Calculated properties

* monoclinic C22H12Cl2 (space group P2_1/c, No. 14): r2SCAN+rVV10 C 2p orbital occupancy per atom 3.0, H 1s orbital occupancy per atom 0.7, DOS-weighted average of E − E_VBM over occupied H 1s states -6.87 eV, Cl 3p orbital occupancy per atom 5.1, DOS-weighted average of E − E_VBM over occupied Cl 3p states -4.64 eV
* C13H14O4 (space group P-1): HSE06 calculated band gap 5.89 eV